{"compound": "Cd4Hg4TeS3Se4", "space_group": "R3m", "method": "Stillinger-Weber (force field)", "Hill-averaged shear modulus GH [GPa]": 25.71, "Young's modulus E in the Hill approximation [GPa]": 66.65, "elastic modulus C11 [GPa]": 91.05, "elastic modulus C12 [GPa]": 36.81, "elastic modulus C13 [GPa]": 34.75, "elastic modulus C33 [GPa]": 95.84}